First-principles data

At the HISS level, the (110) surface of KSrRhH6 [F-43m] (5.4 Å film) shows an ionisation energy of 6.05 eV.

According to HISS, a (11-20)-oriented strontium hexafluorotitanate surface [R-3m] (film thickness 3.6 Å) has a calculated min. direct gap of 8.034 eV.

At the PBE0 level, Ge_Nb (8-fold site) in MgTiNb2O8 [C2] (1 in every 4 substituted) (remark: doubtful: it relaxed to a cell whose proportions differ from the given one's by over 8%) shows a calculated largest energy gap near the Fermi level of 3.325 eV, a total spin moment per cell of 1 Bohr magnetons and a maximum site-projected spin moment of 0.414 Bohr magnetons.

At the LDA level, V14PdIr [Pm-3m] (remark: doubtful: it includes the strain energy of another functional's geometry) shows a ΔHf of -0.16 eV atom⁻¹.

According to r2SCAN, Pd_Pt (next to 6 Bi) in Pt2Bi3Te [P-3] (1 in every 12 substituted) has an a-axis length of 8.161 Å, a c-axis length of 5.628 Å, a ⟨d⟩ from the doped site to its 6 NNs of 2.745 Å and a lattice volume change on a per-atom basis of 0.026 %.

According to optB88-vdW, Cd_In (next to 4 P) in AgIn3P2Se2 [P-4m2] (1 in every 12 substituted) (remark: doubtful: it includes the strain energy of another functional's geometry) has a ΔE_sub of 0.57 eV.

At the r2SCAN+rVV10 level, Pt_Cu in SrCu2O4 [I41/a] (1 in every 8 substituted) shows a total spin moment per cell of 1 Bohr magnetons and a maximum site-projected spin moment of 0.417 Bohr magnetons.

According to HISS, a (010)-oriented NbVC surface [C2/m] (film thickness 9.0 Å) (remark: doubtful: it includes the strain energy of another functional's geometry) has a surface energy σ of 3.29 J/m^2.

At the HSE06 level, a (010)-oriented CuGeNO surface [Pmc21] (film thickness 13.5 Å) shows a calculated min. direct gap of 2.773 eV.

At the SOGGA level, La2Y6AgAu3 [I4mm] shows a mean atomic volume of 25.7 Å3/atom.

According to PET-OMat-S+D3(BJ) (machine-learned potential), a (0001)-oriented scandium(III) telluride surface [R-3c] (film thickness 6.6 Å) has a surface energy σ of 0.91 J/m^2.

According to DD-PBE0, AcLaTl2Te4 [P2/m] has a calculated bandgap energy of 1.72 eV.

According to SevenNet-l3i5+D3(BJ) (machine-learned potential), a (110)-oriented CuAsO4 surface [I41md] (film thickness 9.0 Å) has a surface energy σ of 0.72 J/m^2.

At the r2SCAN0 level, N_P in IrPTe [Pbca] (1 in every 8 substituted) shows a calculated largest energy gap near the Fermi level of 2.168 eV and a calculated gap between the highest occupied and lowest unoccupied levels of 2.168 eV.

At the PBEsol level, CdHg6SeTe2S4 [Cm] shows a ΔHf of -0.22 eV atom⁻¹.

According to r2SCAN, a (10-11)-oriented Cu7In6 surface [R-3m] (film thickness 13.3 Å) has a surface energy σ of 0.68 J/m^2.